DFT results

| Formula | System | Theory | Remark | Result |
|---|---|---|---|---|
| Mo(C6H6)2 adsorbed on an amorphous SiO2 surface carrying 4.1 F per nm² | molecularly adsorbed at 0.69 per nm² | r²SCAN+rVV10 | one small patch, and a learned potential made the glass; the surface is metastable, as it has a lower form | shortest nonbonded distance from H of the adsorbed species to O of the substrate surface 2.49 Å; largest-magnitude change in Mo-C bond length on adsorption (signed) -0.018 Å |
| Sc(MeCp)3 adsorbed on hydroxylated α-Al2O3(0001), with 15.3 bridging OH per nm² | molecularly adsorbed at 0.73 per nm² | r²SCAN+rVV10 | partly dissociated, with a bond stretched by over 18% | shortest nonbonded distance from H of the adsorbed species to O of the substrate surface 2.24 Å; largest-magnitude change in Sc-C bond length on adsorption (signed) 1.046 Å; largest change in d(C–C) from the free to the adsorbed molecule 0.029 Å |
| SiHMe3 adsorbed on 4H-SiC(0001), with one OH on each top Si atom | coverage 1.02 per nm², intact | r²SCAN+rVV10 | an idealized termination | shortest nonbonded distance from H of the adsorbed species to O of the substrate surface 2.49 Å |